Simulation summary

HSEsol run on Al32Sb16P15N (I-4) finished: volume = 24 A^3/atom